Calculated properties

We ran DD-PBE0 + transition-state theory with r2SCAN prefactors on interstitial H in a non-crystalline In-Ga-Zn mixed oxide (In:Ga:Zn = 3:2:1 by moles of metal) (174-atom sample no. 1) (remark: a learned potential made the glass; the activation energy is too high, to judge by measurements) and found that its log10 of the defect diffusion coefficient in cm²/s for charge state +1 at 100 °C is -18.2, its log10 of the defect diffusion coefficient in cm²/s for charge state +1 at 200 °C is -14.7, its log10 of the defect diffusion coefficient in cm²/s for charge state +1 at 300 °C is -12.4 and its log10 of the defect diffusion coefficient in cm²/s for charge state +1 at 400 °C is -10.8.
When gaseous RuOCl4 (name: tetrachlorooxoruthenium) is calculated with ωB97M-V//ωB97X-D3(BJ), the spin multiplicity of the ground state is 1.
We ran DFT (LDA) on m-phase ZrO2 (P21/c) containing indium at 3.12% and niobium at 3.12% of all cations (stress-free, one quasi-random Zr30InNbO64 cell) and found that its direction-averaged clamped-strain static permittivity is 19.8, its minimum principal value of the static relative permittivity tensor at fixed strain is 16.1, its intermediate principal value of the clamped static dielectric tensor is 20.7 and its maximum principal value of the clamped static dielectric tensor (constant strain) is 22.7.
When an O atom (bonded to 1 Ga and 3 Zn; 3.50 Å from the defect) at an O vacancy holding two H (charge +2; as one H on metal and a hydroxyl; the missing O was bonded to 2 Ga and 2 Zn; nearest metals Ga at 1.8 Å, Zn at 2.6 Å, Zn at 2.9 Å, Ga at 3.0 Å and Zn at 3.1 Å) in amorphous gallium zinc oxide with an atomic Ga:Zn ratio of 1:1 is calculated with DFT-r2SCAN (remark: such values missed their lab check; a learned potential made the glass), the C_Q(¹⁷O) is 1.97 MHz and the asymmetry parameter of the nuclear quadrupole interaction is 0.14.
When a vacancy on the oxygen sublattice adjacent to a hydrogen interstitial in monoclinic zirconium oxide (charge -1, at a 4-fold site of O, C1 symmetry, local vibrational mode: the highest of 2) is calculated with DFT-r2SCAN (remark: the structure may be metastable in r2SCAN), the harmonic frequency shift on replacing the defect's hydrogen with deuterium is -414.3 cm⁻¹ and the ν(H)/ν(D) (harmonic, H → D at the defect) is 1.401.
We ran scalar-relativistic r2SCAN on an isolated system of one neutral ruthenium atom and one neutral cesium atom (lowest electronic state found, classical scattering by the repulsive part of the potential, Ru striking Cs at rest, by laboratory energy) (remark: not checked against measurements) and found that its S_n at 176 eV is 464 eV Å², its S_n at 528 eV is 914 eV Å², its S_n at 1760 eV is 1710 eV Å² and its S_n at 5281 eV is 2790 eV Å².
We ran r2SCAN on r2SCAN+rVV10 geometries on reacted AlEt3 (split into C4H10Al (on O) and C2H5 (on Si)) on dried amorphous SiO2 surface with strained, exposed Si and a free OH density of 1.4 nm⁻² (coverage 0.69 per nm²) (remark: one small patch, and a learned potential made the glass; the surface is metastable, as it has a lower form; other products may be lower) and found that its vacuum-level shift upon adsorption (vs. the adsorbate-free surface) is -0.32 eV.
When the reaction As (second layer) + Si (top layer) → As (top layer) + Si (second layer) (direct exchange between the top two layers; the two bonded atoms swap places directly, with no adatom or vacancy to help) on clean Si(001)-2×1 with +3.0% in-plane biaxial strain (2.51 nm² cell) is calculated with r2SCAN+rVV10 (remark: not checked against measurements; a bare dimer is flat rather than buckled in some state; a higher saddle may lie on the way; a structure isn't fully relaxed; its electronic state is in doubt; on this stretched face a flat dimer may be lower), the activation barrier is 1.26 eV and the reverse activation barrier with an intermediate as starting state is 2.18 eV.
When Ni2Si (space group Pnma) ((011) top surface, current in that plane and perpendicular to [100], single crystal with fully diffuse surfaces) is calculated with r2SCAN + a Boltzmann size-effect model (remark: not checked against measurements; its bulk resistivity comes from a calculation that missed its lab check), the electrical resistivity as a 5 nm thin film at 295 K is 32.7 uOhm cm, the electrical resistivity as a 10 nm thin film at 295 K is 26.2 uOhm cm and the electrical resistivity as a 20 nm thin film at 295 K is 22.7 uOhm cm.
When a surface Mo atom (bonded to O and 10 Mo, and to O of the adsorbate; 1.2 Å below the adsorbate-free surface's top heavy atom; one of 2 alike) beside reacted hexafluoroacetylacetone (enol) (split into C5HF6O2 (on Mo) and H (on O)) on Mo(110)-(2×1) with 0.5 ML of O in threefold hollow sites (coverage 0.89 per nm²) is calculated with r2SCAN ΔSCF on r2SCAN+rVV10 geometries (remark: its lab check passed, but had no case like this; other products may be lower), the Mo 3d5/2 core-level binding energy relative to E_F (calibrated against one experimental peak) is 228.14 eV, the molybdenum 3d5/2 core-electron binding energy shift (ΔCEBE) from the same level in the substrate is 0.24 eV, the initial-state contribution to the substrate-referenced molybdenum 3d5/2 binding-energy shift is 0.40 eV and the final-state (screening) contribution to the Mo 3d5/2 binding energy shift from the substrate line is -0.16 eV.
We ran PBE0-D3(BJ)/SMD//B3LYP-D4 with no outer waters and a literature proton hydration energy on the aqueous equilibrium [Cu(C6H5O7)(H2O)3]⁻ ⇌ [Cu(C6H5O7)(OH)(H2O)]²⁻ + H2O + H⁺ (ligand, in any protonation state: citrate) (remark: the same calculation in ωB97M-V/SMD missed its lab check; the method's mean absolute error on like measurements is 4.1 log units) and found that its acid dissociation constant (pKa) at 25 °C is 10.0.
When the nearest metal to an H on metal at an O vacancy holding one H (charge +1) in amorphous phase of In-Ga-Zn-O with 1:3:2 cation stoichiometry is calculated with LAK on r2SCAN geometries (remark: such values missed their lab check; a learned potential made the glass), the mean absolute ⁷¹Ga quadrupolar coupling constant C_Q over 14 sites where that atom is Ga is 18.1 MHz, the smallest magnitude of the ⁷¹Ga quadrupole coupling constant C_Q over 14 sites where the metal is Ga is 8.0 MHz, the absolute ⁷¹Ga C_Q (highest of 14 sites where that metal is Ga) is 26.7 MHz, the site-to-site variation (1σ) in the magnitude of the ⁷¹Ga nuclear quadrupole coupling constant C_Q among 14 gallium sites is 5.2 MHz, the size of the quadrupole coupling C_Q of ⁷¹Ga (mean over the 10 sites where it's bonded to 3 O and 1 H) is 18.1 MHz and the size of the quadrupole coupling C_Q of ⁷¹Ga (mean over the 4 sites where it's bonded to 4 O and 1 H) is 18.4 MHz.
When tricarbonyl(trimethylenemethane)ruthenium adsorbed on a full inhibitor layer of pyridine (bound by pyridine → C5H4N* + H*; 3.8 per nm²) on clean (001) surface of C54-type TiSi2 (1.57 nm² cell, gas at 10 Pa) is calculated with transition-state theory on rev-vdW-DF2//r2SCAN+rVV10 (remark: not checked against measurements; the slab has a lower form; with estimated vibrations), the log10 of the equilibrium fractional coverage by the intact molecule at 250 °C, ignoring reactions is -8.9.
We ran RPBE//rev-vdW-DF2 on the reaction Ni(CH2CHCH2)(Cp)* → Ni(Cp)* + CH2CHCH2* on Ni/Si-terminated NiSi(111) and found that its E_a from the adsorbed reactant is 0.43 eV and its transition-state energy referenced to the vapour-phase reactant is -0.14 eV.
We ran r2SCAN ΔSCF on the mean line of the regular Si atoms 3 to 5.5 Å from the metal in the amorphous SiO2 in a stack of Ru(0001)–amorphous SiO2–Ru(0001) junction with O added at an areal density of 1.1 nm⁻² (remark: one small model of the interface; the oxide's binding energies are probably too high) and found that its Si 2p core-level binding energy referenced to E_F and calibrated against one experimental peak is 103.66 eV.
When the SiHCl3/β-Ga2O3(010) adsorption system, bare surface (coverage 0.73 per nm², intact) is calculated with RPBE-D3//r2SCAN+rVV10 (remark: not checked against measurements; the surface is metastable, as it has a lower form; at best metastable, as a reacted form is lower in r2SCAN+rVV10), the binding energy to the surface (negative if bound) is -1.34 eV.
When a silver-on-carbon substitution in 4H-carborundum (4H polytype, hexagonal (h) C site, charge +3, no free-carrier scattering, averaged over directions) is calculated with HSE06 (partly with r2SCAN force constants) + T-matrix and Boltzmann transport (remark: the same calculation in r2SCAN missed its lab check on dopants that give free carriers; the defect's scattering is probably a little low; from a small supercell, whose images affect the defect strongly), the defect concentration at which κ_latt(300 K) is 10% below its defect-free value is 2.3e+18 cm⁻³ and the defect concentration at which κ_latt(300 K) is 50% below its defect-free value is 4.1e+19 cm⁻³.
We ran CCSD(T)//ωB97X-D3(BJ) on the gas-phase EI fragmentation pathway V(OH)4 + e⁻ → [V(OH)3]⁺ + OH + 2e⁻ (remark: not checked against measurements; some of this molecule's thresholds have a large triples correction) and found that its thermochemical threshold at 0 K is 11.52 eV.
We ran ωB97X-D3(BJ) on gaseous RhH(CH3O)Cp and found that its molecular dipole moment is 3.16 D.
We ran DFT-r2SCAN on the Σ3 CSL asymmetric tilt boundary in bcc W (GB planes (44-5) and (-2-27), rotation axis [1-10]) and found that its min. W-W interatomic distance, d_min is 2.54 Å.
When the reaction cyclo[CH2CH2CH2CHCH]* → cyclo[CH2CH2CHCHCH]* + H* on Si-terminated TiSi(210) (axes b < c < a) is calculated with RPBE//rev-vdW-DF2 (remark: not checked against measurements), the ΔE_rxn (species adsorbed separately) is 0.70 eV.
We ran HSE06 (relaxed in HSE06) on F_O in amorphous In-Ga oxide (In:Ga = 1:5) (at an O site originally bonded to Ga at 1.83 Å, Ga at 1.95 Å, Ga at 1.95 Å) (remark: a learned potential made the glass; not checked against measurements; one site in one model) and found that its (-/+) thermodynamic transition level below the conduction band edge is -0.57 eV.
We ran r2SCAN-D4/SMD//B3LYP-D4 with no outer waters and a literature proton hydration energy on the aqueous equilibrium [Ti(OH)2(H2O)4]⁺ ⇌ [Ti(OH)3(H2O)3] + H⁺ (remark: the same calculation in ωB97M-V/SMD missed its lab check; the method's mean absolute error on like measurements is 4.0 log units) and found that its acid dissociation constant (pKa) at 25 °C is 8.7.
When Pt in place of one Ru atom in the top plane of the stepped Ru(10-15) surface is calculated with rev-vdW-DF2 (remark: this method missed its lab check on pure metals), the E_f(Pt_Ru) with respect to solid Pt and Ru is -0.83 eV and the segregation energy E_seg with respect to the same type of site at a depth of 3.9 Å (negative if this site is favoured) is -0.81 eV.